crystal	symmetry	system	method	ionisation energy [eV]
InAlS₂Se	Cmc2₁	atomically thin sheet, number of layers: 1	r2SCAN+D3(BJ)	7.03
(100) Y₂Sc₂AlN₅ surface	C2/m	thickness t = 14.1 Å	HSE12s	2.91